Calculated properties

A15 Cr3Ge was studied in HSE03, where its DOS near EF (about ±0.4 eV) equals 0.572 states/eV per atom.
A neutral vacant Si site in La2CoSi (R3m) (28-atom cell) was studied in v2-sregTM, where its DOS near EF (about ±0.4 eV) equals 1.171 states/eV per atom.